Calculated properties

formula, system, theory, remark, result
single gas-phase pair of neutral Ar atoms, "lowest electronic state found, spin-unrestricted", scalar-relativistic r2SCAN, "spin-contaminated, so the true ground state's may differ", net number of unpaired electrons at 0.7 Å 2; net number of unpaired electrons at 1.1 Å 0.00
"Rb–Hf pair (neutral atoms, isolated)", "lowest electronic state found, spin-unrestricted", scalar-relativistic r2SCAN, -, net number of unpaired electrons at 1.4 Å 3; net number of unpaired electrons at 1.5 Å 3; net number of unpaired electrons at 1.6 Å 3; net number of unpaired electrons at 1.8 Å 3; net number of unpaired electrons at 2 Å 3; net number of unpaired electrons at 2.2 Å 3
"Se–Ru pair (neutral atoms, isolated)", "lowest electronic state found, spin-unrestricted", scalar-relativistic Hartree-Fock, unlike r2SCAN's, net number of unpaired electrons at 1 Å 4; net number of unpaired electrons at 1.3 Å 2; net number of unpaired electrons at 1.4 Å 4; net number of unpaired electrons at 1.5 Å 4; net number of unpaired electrons at 1.6 Å 4
"Cd–Ir pair (neutral atoms, isolated)", "lowest electronic state found, spin-unrestricted", scalar-relativistic LDA, unlike r2SCAN's, net number of unpaired electrons at 0.45 Å 3; net number of unpaired electrons at 2.2 Å 1
an isolated pair of neutral H and Mg atoms, "lowest electronic state found, spin-unrestricted", scalar-relativistic r2SCAN, -, net number of unpaired electrons at 0.6 Å 1; net number of unpaired electrons at 0.7 Å 1; net number of unpaired electrons at 0.8 Å 1; net number of unpaired electrons at 0.9 Å 1; net number of unpaired electrons at 1 Å 1; net number of unpaired electrons at 1.1 Å 1
"V–Bi pair (neutral atoms, isolated)", "lowest electronic state found, spin-unrestricted", scalar-relativistic r2SCAN, "spin-contaminated, so the true ground state's may differ", net number of unpaired electrons at 0.5 Å 0.00; net number of unpaired electrons at 2 Å 2; net number of unpaired electrons at 2.2 Å 2; net number of unpaired electrons at 2.4 Å 2
"Cl–Te pair (neutral atoms, isolated)", "lowest electronic state found, spin-unrestricted", scalar-relativistic r2SCAN, -, net number of unpaired electrons at 1.2 Å 1; net number of unpaired electrons at 1.3 Å 1; net number of unpaired electrons at 1.4 Å 1; net number of unpaired electrons at 1.5 Å 1; net number of unpaired electrons at 1.6 Å 1; net number of unpaired electrons at 1.8 Å 1
"Na–Pd pair (neutral atoms, isolated)", "lowest electronic state found, spin-unrestricted", scalar-relativistic r2SCAN, -, net number of unpaired electrons at 0.5 Å 1; net number of unpaired electrons at 0.8 Å 1; net number of unpaired electrons at 0.9 Å 1; net number of unpaired electrons at 1 Å 1; net number of unpaired electrons at 1.1 Å 1; net number of unpaired electrons at 1.2 Å 1
"Br–Lu pair (neutral atoms, isolated)", "lowest electronic state found, spin-unrestricted", scalar-relativistic ωB97M-V, unlike r2SCAN's, net number of unpaired electrons at 0.9 Å 0.00; net number of unpaired electrons at 1 Å 2
"Ni–Ge pair (neutral atoms, isolated)", "lowest electronic state found, spin-unrestricted", scalar-relativistic r2SCAN, -, net number of unpaired electrons at 1.3 Å 2; net number of unpaired electrons at 1.4 Å 0.00; net number of unpaired electrons at 1.5 Å 0.00; net number of unpaired electrons at 1.6 Å 0.00; net number of unpaired electrons at 1.8 Å 0.00
"K–Te pair (neutral atoms, isolated)", "lowest electronic state found, spin-unrestricted", scalar-relativistic PBE0, unlike r2SCAN's, net number of unpaired electrons at 0.25 Å 3
"Ca–Sb pair (neutral atoms, isolated)", "lowest electronic state found, spin-unrestricted", scalar-relativistic r2SCAN, -, net number of unpaired electrons at 0.3 Å 1; net number of unpaired electrons at 0.35 Å 3; net number of unpaired electrons at 0.4 Å 3; net number of unpaired electrons at 0.45 Å 1; net number of unpaired electrons at 0.5 Å 3; net number of unpaired electrons at 0.6 Å 3